r2SCAN with HSE06's edges gives KLaO₂ (R-3m, no. 166) (partner: Al(001)) an electron Schottky barrier height ΦBn at the interface with Al(001) from r2SCAN with HSE06 band edges of 1.42 eV and a p-type Schottky barrier height with Al(001) (r2SCAN with HSE06 band edges) of 3.81 eV.